{"compound": "Cu2BiMnSe4", "space_group": "I-42m", "system": "cell parameters taken from Cu2InMnSe4", "method": "AM05", "density of states within about 0.2 eV of the Fermi level [states/eV per atom]": 0.357, "spin polarisation near the Fermi level [%]": 86.75, "largest spin moment on one atom [μB]": 3.632}
{"compound": "AuCu4Ag2In2", "space_group": "C2/m", "method": "r2SCAN", "density of states within about 0.2 eV of the Fermi level [states/eV per atom]": 0.261}
{"compound": "VPO5", "space_group": "P42/mbc", "system": "+2% uniaxial strain along [001]", "method": "HSE06", "calculated smallest direct gap [eV]": 3.385, "hole mass (harmonic mean over directions) [m_e]": 4.882}
{"compound": "CdPbHg6Se8", "space_group": "Pm", "method": "GAM", "onset of strong absorption (10 per μm) [eV]": 1.565, "reflectance at 589 nm [%]": 30.02, "refractive index at 589 nm": 3.147, "extinction coefficient at 589 nm": 0.890, "refractive index at 193 nm": 1.783, "extinction coefficient at 193 nm": 1.772}
{"compound": "β-acetonitrile (C2H3N)", "space_group": "Cmc21", "system": "at 2 GPa", "method": "HSE12", "calculated band gap [eV]": 8.21}
{"compound": "Ru2CoPt4Ag", "space_group": "P4/mmm", "method": "PET-OMat-S (machine-learned potential)", "shear modulus (Hill average) [GPa]": 87.21, "Young's modulus (Hill average) [GPa]": 230.0, "elastic constant C11 [GPa]": 289.4, "elastic constant C12 [GPa]": 187.4, "elastic constant C13 [GPa]": 161.6, "elastic constant C33 [GPa]": 304.9}
{"compound": "ordered HfIn0.8Al0.2", "space_group": "P4/mmm", "method": "r2SCAN", "volume [Å³/atom]": 20.8}
{"compound": "BaTiAs2O8", "space_group": "C2/m", "method": "HSE06", "volume [Å³/atom]": 15.0}
{"compound": "lutetium orthotantalate", "space_group": "Cmc21", "system": "+2% [001] uniaxial strain", "method": "r2SCAN", "longest distance from Ta to its first shell of neighbours [Å]": 2.159, "mean transverse strain [%]": -0.434}
{"compound": "NaFeP", "space_group": "P4/nmm", "method": "MACE-MPA-0 (machine-learned potential)", "volume [Å³/atom]": 16.1}
{"compound": "TiCoGe", "space_group": "P-62m", "method": "MS2", "net moment [μB/atom]": 0.33}
{"compound": "Nb2VN3", "space_group": "Cm", "system": "+1.2% uniaxial strain along [100]", "method": "optB86b-vdW", "calculated band gap [eV]": 0.00}
{"compound": "NiAgCuAl", "space_group": "Pmmm", "system": "biaxially strained by +3% in the (001) plane", "method": "PET-MAD-S 1.6 (machine-learned potential)", "energy relative to the unstrained cell [meV/atom]": 13.31, "mean in-plane stress, positive in tension [GPa]": 5.147}
{"compound": "NbRu3", "space_group": "I4/mmm", "system": "cell parameters taken from NbAl3", "method": "r2SCAN", "mean distance to the nearest neighbour [Å]": 2.709, "mean distance from the Ru site to its 12 nearest neighbours [Å]": 2.819}
{"compound": "NbCo", "space_group": "P2/m", "method": "LDA", "density of states within about 0.2 eV of the Fermi level [states/eV per atom]": 1.182}
{"compound": "TiCo7", "space_group": "P-6m2", "method": "WC", "remark": "doubtful", "density of states within about 0.2 eV of the Fermi level [states/eV per atom]": 1.079, "spin polarisation near the Fermi level [%]": -54.77, "largest spin moment on one atom [μB]": 1.424}